Within MACE-MPA-0 (machine-learned potential), SnSc₄N₂Se (P6̄m2, no. 187) (remark: without LO-TO splitting) is found to have a highest optical phonon frequency at Γ of 390 1/cm.
Within HSE06, Ag₅Si (P6̄2m, no. 189) (remark: without LO-TO splitting) is found to have a highest optical phonon frequency at Γ of 185 1/cm.